Ti₂RhAl [F-43m, #216]; r2SCAN; absorption of a small sphere in water (400 to 700 nm): 11 μm²/μm³; absorption of a small sphere in water (700 to 1350 nm): 1.9 μm²/μm³
LaCoAl₄ [Cmcm, #63]; r2SCAN; absorption of a small sphere in water (400 to 700 nm): 13 μm²/μm³; absorption of a small sphere in water (700 to 1350 nm): 5.1 μm²/μm³
SrIrInSn [R3m, #160]; r2SCAN; absorption of a small sphere in water (400 to 700 nm): 27 μm²/μm³; absorption of a small sphere in water (700 to 1350 nm): 7.3 μm²/μm³
CsCl-type LiPb; r2SCAN; absorption of a small sphere in water (400 to 700 nm): 6.4 μm²/μm³; absorption of a small sphere in water (700 to 1350 nm): 0.36 μm²/μm³
Sc4Au3Sn [R-3m]; r2SCAN; absorption of a small sphere in water (400 to 700 nm): 16 μm²/μm³; absorption of a small sphere in water (700 to 1350 nm): 11 μm²/μm³
Ag₂ZnInS₄ [I-4, #82]; r2SCAN; absorption of a small sphere in water (400 to 700 nm): 2.5 μm²/μm³; absorption of a small sphere in water (700 to 1350 nm): 16 μm²/μm³
TaMoN [P4/nmm, #129]; r2SCAN; absorption of a small sphere in water (400 to 700 nm): 12 μm²/μm³; absorption of a small sphere in water (700 to 1350 nm): 3.3 μm²/μm³
BaLa₃Mn₄O₁₂ [Im-3m, #229]; r2SCAN+U; absorption of a small sphere in water (400 to 700 nm): 15 μm²/μm³; absorption of a small sphere in water (700 to 1350 nm): 23 μm²/μm³